Task: estimate the MACE-MPA-0 (machine-learned potential) result for C3Ta3W2Zr [P3m1, #156] (remark: doubtful: the cell is unstable against strain in DFT).
Answer: B_0 251 GPa

Q: What does AM05 give for zinc-blende OSr (remark: doubtful)?
A: The B_0 is 63 GPa.
In experiments on OSr (Fm-3m), the bulk modulus is 91 GPa.

Task: estimate the PET-MAD-S 1.6 (machine-learned potential) result for MgCd2Te3 [Imm2].
Answer: B_0 37 GPa

Task: estimate the rVV10 result for Fe3GeTe2 [P6_3/mmc, #194].
Answer: B_0 52 GPa

Task: estimate the r2SCAN meta-GGA result for Au2Nb2Ta [I4/mmm, #139].
Answer: B_0 193 GPa

Task: estimate the SevenNet-0+D3(BJ) (machine-learned potential) result for Cs2F6Re [P-3m1, #164].
Answer: B_0 24 GPa

Q: What does r2SCAN meta-GGA give for Co3GaMn5Nb3 [P3m1, #156]?
A: The B_0 is 252 GPa.

Q: What does PET-OMAD-S (machine-learned potential) give for AuSnZr [P6_3/mmc, #194]?
A: The B_0 is 119 GPa.

Task: estimate the SevenNet-0 (machine-learned potential) result for Au3BaNi2 [P6/mmm, #191].
Answer: B_0 114 GPa

Task: estimate the SevenNet-0 (machine-learned potential) result for RbEuSe2 [R-3m].
Answer: B_0 28 GPa

Q: What does SevenNet-l3i5 (machine-learned potential) give for C3Ga3Lu [Cc, #9]?
A: The B_0 is 117 GPa.

Task: estimate the GGA-PBEsol result for CsFe2P2 [I4/mmm, #139] (with the lattice vectors of CsFe2As2).
Answer: B_0 30 GPa